Crystal  Symmetry  Method  Volume [Å³/atom]
LiCoNiSn  F-43m  r2SCAN  13.3
Ac3Fe4LaO12  P4/nbm, no. 125  r²SCAN+U  12.6